[LAK] Sn2AuI7 (space group P-1, no. 2) (remark: doubtful: it includes the strain energy of another functional's geometry): heat of formation = -0.5 eV atom⁻¹
[HSE06+D3(BJ)] ZrGeS3Se (space group Cmc2_1, no. 36): heat of formation = -1.1 eV atom⁻¹
[MACE-MPA-0 (machine-learned potential)] Y2H2SOSe2 (space group Pm): heat of formation = -1.6 eV atom⁻¹
[DFT (r2SCAN)] K3Au2I (space group P4/mmm, no. 123): heat of formation = -0.8 eV atom⁻¹
[DFT (PBEsol)] Hf3ScPd2Au6 (space group I4mm): heat of formation = -0.8 eV atom⁻¹
[PET-OMat-S (machine-learned potential)] Bi2Te2Se (space group P2_1/m, no. 11): heat of formation = -0.2 eV atom⁻¹ [experimental value: Bi2Te2Se (R-3m): formation enthalpy = -0.232 eV/atom]
[DFT (PBEsol)] TiSiO4 (space group P63mc): heat of formation = -3.0 eV atom⁻¹
[mBEEF] ScHfZr2N (space group P4/mmm): heat of formation = -0.7 eV atom⁻¹
[SCAN] KAsS2 (space group P-3m1, no. 164): heat of formation = -0.7 eV atom⁻¹
[DFT (LDA)] Sn2Pb3Si3 (space group Cmm2, no. 35) (remark: doubtful: it includes the strain energy of another functional's geometry): heat of formation = 0.3 eV atom⁻¹
[DFT (PBEsol)] YAuS2 (space group R-3m): heat of formation = -1.3 eV atom⁻¹
[rMS-RPBEl] Y4Rh3Pd (space group P4/mmm, no. 123): heat of formation = -0.8 eV atom⁻¹
[hybrid DFT (HSE06)] Cs2NbF4 (space group I4/mmm): heat of formation = -2.3 eV atom⁻¹
[vdW-DF2] LaLu3S8 (space group P1): heat of formation = -1.9 eV atom⁻¹
[DFT (LDA)] TiWN2 (space group I41/amd) (remark: doubtful: it includes the strain energy of another functional's geometry): heat of formation = -1.2 eV atom⁻¹
[SevenNet-l3i5 (machine-learned potential)] TaGeSi (space group C2/m, no. 12): heat of formation = -0.2 eV atom⁻¹
[hybrid DFT (HSE06)] ordered Zn0.2Hg0.8S0.8Te0.2 (space group I-4, no. 82): heat of formation = -0.4 eV atom⁻¹
[DFT (PBEsol)] Ga2AlAsTe3 (space group Cm, no. 8): heat of formation = -0.3 eV atom⁻¹
[DFT (PBEsol)] Pt3P2 (space group P-4m2, no. 115): heat of formation = -0.3 eV atom⁻¹
[DFT (r2SCAN)] In2PbGeI4Br2 (space group Cm, no. 8): heat of formation = -0.7 eV atom⁻¹
[DFT (PBEsol)] ordered W0.5Mo0.5Pt2 (space group P4/mmm, no. 123): heat of formation = -0.3 eV atom⁻¹
[DFT (LDA)] Mg3TiAg4 (space group P4/mmm): heat of formation = -0.2 eV atom⁻¹
[SevenNet-0 (machine-learned potential)] Ba2Mg3Al (space group R-3m): heat of formation = -0.1 eV atom⁻¹
[DFT (PBEsol)] AlRu2B2 (space group P4/mbm, no. 127): heat of formation = -0.4 eV atom⁻¹
[DFT (PBEsol)] BaSnF6 (space group R-3m): heat of formation = -3.1 eV atom⁻¹
[DFT (LDA)] ordered Ba2Sb0.25P0.75 (space group Amm2, no. 38) (remark: doubtful: it includes the strain energy of another functional's geometry): heat of formation = -0.8 eV atom⁻¹
[DFT (r2SCAN)] CaLaPtCu (space group Amm2, no. 38): heat of formation = -0.7 eV atom⁻¹
[r2SCAN+SOC] Cd2HgZnSTe3 (space group Amm2): heat of formation = -0.5 eV atom⁻¹
[MACE-MPA-0 (machine-learned potential)] Rb2AsBr5 (space group I4mm, no. 107): heat of formation = -1.3 eV atom⁻¹
[DFT (r2SCAN)] BaPdO3 (space group R-3, no. 148): heat of formation = -1.5 eV atom⁻¹
[SOGGA] BaTa2O6 (space group Pbam, no. 55): heat of formation = -3.0 eV atom⁻¹
[PET-OMAD-S (machine-learned potential)] Cu2SnS2Se (space group Imm2): heat of formation = -0.3 eV atom⁻¹